compound; symmetry; system; method; remark; result
TiBaO₃; #99; cleavage on the (001) plane, tetragonal perovskite, cleaved between planes 1.97 Å apart, O-terminated on one face and Ba-terminated on the other; DFT-r2SCAN; in r2SCAN the structure is unstable, or nearly so, even before it's strained; "decohesion energy without relaxation at a separation of 0.15 Å beyond the equilibrium interplanar spacing 0.060 J m⁻²; decohesion energy without relaxation at a separation of 0.3 Å beyond the equilibrium interplanar spacing 0.201 J m⁻²; decohesion energy without relaxation at a separation of 0.45 Å beyond the equilibrium interplanar spacing 0.383 J m⁻²; decohesion energy without relaxation at a separation of 0.6 Å beyond the equilibrium interplanar spacing 0.581 J m⁻²; decohesion energy without relaxation at a separation of 0.8 Å beyond the equilibrium interplanar spacing 0.846 J m⁻²; decohesion energy without relaxation at a separation of 1.05 Å beyond the equilibrium interplanar spacing 1.155 J m⁻²"
step Al(CH₃)₃Br* + ZrBr₃* → Al(CH₃)₂Br* + Zr(CH₃)Br₃* on ZrAl₃(110) (D0_23 structure, Al-terminated); -; -; rev-vdW-DF2; "this method missed its lab check; the saddle is only one stage's, and another may be higher; DFT didn't follow the whole path"; ΔE‡ from the separately adsorbed reactants 0.20 eV
Ge-substituted InAlP₂ (P-4m2, 6.25% of Al atoms replaced, dopant density 6.8×10²⁰ cm⁻³); -; chemically ordered alloy, periodic neutral impurities, r2SCAN lattice of the undoped host, spin-orbit coupling neglected; TASK on r²SCAN geometries; not checked against measurements; "supercell magnetic moment per dopant atom 1 μ_B; Ge magnetic moment 0.21 μ_B; magnetic moment on the atoms neighboring Ge 0.32 μ_B"
diamond cubic Si; #227; Ga_{Si}–Au_{Si}, charge -2, atom: Au with 3 Si at 2.36 Å and 1 Ga at 2.61 Å, part of the defect; r²SCAN ΔSCF; "such values missed their lab check, which had only other elements; the reference defect: the ground state's spin is unsure; one k-point can split like atoms by about 0.3 eV; the frozen core may make Au's shifts too large; less sure, as charge may have moved towards the hole"; "Au 4f XPS chemical shift vs. Au on the Si site (q = -1) -0.66 eV; final-state component of the Au 4f CLS (vs. Au_Si with q = -1) 0.11 eV"
rutile GeO2; P42/mnm; interstitial Pt; DFT-r2SCAN; "the spin is unsure; a lower state may be missing"; "unpaired-spin count for q = +4 0.0; unpaired-spin count for q = +3 1; unpaired-spin count for q = +2 0.0; unpaired-spin count for q = +1 1; unpaired-spin count for q = 0 0.0; on-site magnetic moment of Pt in the +3 charge state, integrated over the PAW sphere 0.56 μ_B"
W_Ni at the Σ5(210)[001] STGB in NiAl (CsCl structure); -; 2.73 at/nm² of solute; LAK + Landauer transport; "the same calculation in r2SCAN missed its lab check on pure metals' clean boundaries; the solute changed the boundary's structure; may not be converged"; "impurity-induced excess boundary resistance (resistance × area) 0.437 fΩ m²; areal resistance 1.29 fΩ m²; 1 − T̄ (T̄ = mean electron transmission probability) 56.6 %; area-normalised Landauer conductance, G/A 0.4396 ×10¹⁵ S/m²"
Al-site-doped AlP (F-43m) with 3.8×10²⁰ Sn atoms per cm³ (1.56% of that sublattice); -; neutral dopants arranged periodically, fixed undoped r2SCAN cell, without spin-orbit interaction; HSE06 on r²SCAN geometries; this method missed its lab check; calculated bandgap shift upon doping, measured between the host-like band edges -0.032 eV
β-Ga₂O₃; #12; point defect S_{O}, O site with Ga coordination number 3 and average bond distance 1.91 Å, supercell moment 0 μB for charge +2, 1 μB for charge +1; HISS; "a lower electronic state was found; one charge is never the lowest (negative U); one vibration describes it poorly; from an extrapolated curve; such values missed their lab check"; S (q = +1, from the q = +2 geometry) 74
bilayer of CdI₂-prototype ZnCl₂ with antiparallel layers sliding from the AbC AcB to the AbC BaC stacking; -; stacking notation starts at the bottom, capitals mark anions; DFT (LDA); not checked against measurements; "2D stiffness coefficient C11 of a single layer 50.1 N/m; 2D stiffness coefficient C12 of a single layer 17.7 N/m"
B₄C; #8; point defect Bi_{C}, 2a site, CN = 6 (B), d_avg = 1.74 Å; DFT-HSE06; -; "distance between Bi and its nearest neighbor B in the +1 charge state 1.96 Å; displacement of Bi from the lattice site in charge state +1 0.37 Å; distance between Bi and its nearest neighbor B in the -1 charge state 2.01 Å; displacement of Bi from the lattice site in charge state -1 0.44 Å"
V_O with 2 added F near the a-La₂O₃/a-HfO₂ interface; -; 0.5 Å into the a-HfO₂ from interface 1; DFT-HSE06; "one site in one model; includes a wider rearrangement of the stack; not checked against measurements"; F binding energy, positive when bound, referenced to 2 separate F_i 5.8 Å into a-HfO₂, EF at the CBM of a-La₂O₃ 0.64 eV
ordered Hf₀.₅Zr₀.₅O₂; #7; point defect Nᵢ, total magnetic moment 1 μB for q = 0 and 0 μB for q = -1; DD-r²SCAN + one-dimensional multiphonon theory with HSE06 coupling; "one vibration describes it poorly; the host also self-traps holes; other routes probably dominate; depends on where the coupling is taken; such values missed their lab check badly, and real capture can be far faster"; hole capture cross-section σp at 300 K via direct multiphonon emission, defect charge q = -1 before capture 1.8e-17 cm²
Si–Si bond rupture in aqueous medium with HF₂⁻ as the etching species (silicon represented by the cluster Si(SiH₃)F₂–SiH₃); -; 6 additional explicit water molecules, 1 M etchant, associative mechanism; ωB97M-V/C-PCM//B3LYP-D4; "this method missed its lab check; in ωB97M-V/SMD it lies below a neighboring minimum, so is no barrier from that side"; ΔG_TS4 relative to the sum of the isolated reactants (transfer of 2 H, T = 25 °C) 26.6 kJ mol⁻¹
a-GaZnO (Ga:Zn = 2:1); -; "O atom (bonded to 1 Ga and 3 Zn; 2.86 Å from the defect) at interstitial H (charge -1; as H on metal; nearest metals Zn at 1.6 Å, Ga at 1.8 Å, Ga at 2.9 Å, Zn at 3.1 Å and Zn at 3.2 Å)"; HSE06 on r²SCAN geometries; "such values missed their lab check; a learned potential made the glass; usually not the lowest form at this charge"; ¹⁷O QCC (C_Q) -1.65 MHz
interstitial Rh in amorphous La₂Si₂O₇; -; q = +1, mean over supercells; DFT-r2SCAN; a learned potential made the glass; "Q_Bader(Rh) at the initial minimum of the migration path 0.51 e; total spin moment at the initial state (IS) of the hop 0.0 μ_B; nearest-neighbour distance of Rh in the initial state of migration 2.05 Å; E_strain(IS) of the amorphous host, migration 1.35 eV"
a-GaZnO (Ga:Zn = 1:2); -; "O atom (neighbours Ga at 1.81 Å (which has 4 O), Ga at 1.82 Å (4 O), Zn at 2.01 Å (4 O); 3.4 Å from the defect) at an O vacancy holding one H (charge +1; as H on metal; the missing O was bonded to 1 Ga and 3 Zn; nearest metals Zn at 1.8 Å, Zn at 1.9 Å, Zn at 2.8 Å, Ga at 3.0 Å and Zn at 3.2 Å)"; DFT-r2SCAN; "such values missed their lab check; a learned potential made the glass; includes a lasting rearrangement of the glass"; "¹⁷O QCC (C_Q) 4.65 MHz; η (EFG) 0.78"
first-order saddle point on the gas-phase ligand-exchange pathway from In(CH₃)₃ + SiF₄ to In(CH₃)₂F + SiF₃CH₃; -; S = 0 pathway; ωB97X-D3(BJ); -; "interatomic distance R(Si-C) of the incipient bond 2.35 Å; Si–C Mayer bond order (forming bond) 0.51"
IrSi; #62; point defect Crᵢ; DFT-r2SCAN; not checked against measurements; solution energy of Cr relative to bulk Cr 1.97 eV
amorphous In-Ga oxide (In:Ga = 2:1); -; "In atom (bonded to 6 O; to 7 O without the defect; 2.37 Å from the defect) at an O vacancy (charge +2; the missing O was bonded to 2 In and 2 Ga; nearest metals Ga at 2.3 Å, Ga at 2.3 Å, In at 2.4 Å, In at 2.4 Å and In at 3.6 Å)"; DFT-r2SCAN; "not checked against measurements; a learned potential made the glass; without the cell's charged background, about 0.2 eV higher per unit of positive charge; with the core hole its sign may differ"; "initial-state In 1s core-level binding energy shift relative to the In average in the defect-free film 0.00 eV; initial-state In 1s core-level shift (CLS) from the same atom's binding energy in the pristine structure 0.03 eV"
Si(OEt)4 adsorbed on amorphous HfO2 with 6.7 F per nm²; -; molecular adsorption, coverage 0.84 nm⁻²; r²SCAN+rVV10; "one small patch, and a learned potential made the glass; the surface is metastable, as it has a lower form"; "net Bader charge of the adsorbate 0.11 e; change in vacuum level on adsorption -1.41 eV"
NiAl(001)/PbZr₀.₅Ti₀.₅O₃(001)/NiAl(001) capacitor (P4mm film, Ni-terminated electrodes) under short-circuit boundary conditions; -; 17 cation planes thick, ending in PbO, ordered alloy, CsCl-type NiAl strained to fit the film, abrupt single-domain model; r²SCAN+rVV10; not checked against measurements; ratio of the out-of-plane polarization in the middle of the film to that of the bulk 94 %
bare Ir(111) surface; -; ordered monolayer of the amine C4H11N (R-NH2 → RNH2*, R = butyl), coverage 3.93 molecules nm⁻², 1 per surface cell; r²SCAN+rVV10 on rev-vdW-DF2 geometries; "this kind of calculation missed its lab check; such changes were mostly too negative"; work function difference (coated minus uncoated) -3.13 eV
trimethylsilylated α-cristobalite SiO₂(101) (2.4 OSiMe3/nm², 2.4 OH/nm²); -; "C atom (in a molecule with no bond to the surface; bonded to H, C and N; 0.5 Å above the adsorbate-free surface's top heavy atom) of intact adsorbed imidazole, coverage 0.61 × 10¹⁴ cm⁻²"; r²SCAN ΔSCF on r²SCAN+rVV10 geometries; "its lab check passed, but had no case like this; one of several forms of this termination"; binding energy Eb of the carbon 1s level with respect to the vacuum level of the surface without adsorbates (calibrated to one measured line) 290.75 eV
OH-terminated α-Al₂O₃(0001) with 15.3 bridging OH nm⁻²; -; band of the umbrella of CH3 bonded to Al (2 modes per cell) at the reacting site after the step O-SiMe3* + AlMe3 → O-AlMe2* + SiMe4 (earlier: SiMe3(NMe2) binds at O-H and loses NMe2 as HNMe2), cell area 1.4 nm²; DFT-PBEsol; "not checked against measurements; the product may have lower forms; rough, from few k-points"; absolute IR intensity A per cell (E ∥ surface, both directions summed) 30 km/mol
isolated Co atom adsorbed on Pt(111) covered by two pseudomorphic Ru overlayers; -; -; DFT-PBEsol; "not checked against measurements; the added element's arrangement is assumed"; lowest hopping diffusion barrier 0.379 eV
gaseous MgH(NEt2)⁻; -; doublet, anion of: (diethylamido)hydridomagnesium; ωB97X-D3(BJ); the ion is at best metastable; ZPVE 3.861 eV
a-InGaO (In:Ga = 3:1); -; O atom (bonded to 2 In and 1 Ga at 1.90 to 2.18 Å) (the lower in coupling of 2 such), defect-free quenched configuration #8; LAK on r²SCAN geometries; "such values missed their lab check; a learned potential made the glass; the sign means little, as η is near 1"; ¹⁷O QCC (C_Q) -3.03 MHz
C; Fd-3m; Pt on C's site, net spin 0 μB at charge +2 and 1 μB at charge +1; DFT-HSE06; such barriers missed their lab check, and real ones can be far lower; "ΔEb for hole capture, q = +1 (classical, from potential energy curves along the configuration coordinate) 0.97 eV; Marcus barrier for hole capture in charge state +1 0.75 eV"
aqueous conversion of [Sc(HSO4)(H2O)6]²⁺ (capped octahedral, singlet, ligand bound by 1 sulfuryl O, protonated at sulfuryl O) to [Sc(HSO4)(H2O)5]²⁺ (pentagonal bipyramidal, singlet, ligand bound by 2 sulfuryl O, protonated at sulfuryl O); -; "balanced by liquid water; ligand, in any protonation state: sulfate"; LC-ωPBE-D3(BJ)/SMD//B3LYP-D4 with no outer waters; not checked against measurements; standard Gibbs free energy change at 25 °C 1.5 kJ mol⁻¹
amorphous phase of In-Ga-Zn-O with 3:2:1 cation stoichiometry; -; "O atom (bonded to 1 In and 2 Ga; 3.15 Å from the defect) at an O vacancy holding one H (charge -1; as H on metal; the missing O was bonded to 2 In, 1 Ga and 1 Zn; nearest metals Ga at 1.9 Å, Zn at 2.1 Å, In at 2.2 Å, In at 2.4 Å and In at 3.6 Å)"; DFT-r2SCAN; "such values missed their lab check; a learned potential made the glass; it may ionize in a larger cell; metals trap two of the electrons, and in HSE06 such forms are almost never as stable as charge +1; the sign means little, as η is near 1"; "¹⁷O QCC (C_Q) 4.27 MHz; η (EFG) 0.95"
the reaction MoCp(CO)2(NO)(g) + 11/16 CH3CH2OH(g) → Mo(s) + 7/8 CpH(g) + 1/8 CH2CHCCH(g) + 11/16 CH3CHO(g) + 3/2 CO2(g) + 5/8 HCN(g) + 3/16 N2(g); -; -; ωB97M(2) with measured sublimation enthalpies; the same calculation in ωB97M-V missed its lab check; reaction enthalpy at 298 K -0.54 eV
V₂N; #162; Bᵢ diffusion, at the energy maximum along the (001) in-plane migration path, B 6-fold coordinated by V; DFT-r2SCAN; -; "nearest B–V separation 1.86 Å; separation of the boron atom from the closest ideal B-neighboring vanadium lattice site 1.36 Å; boron hopping distance 2.82 Å"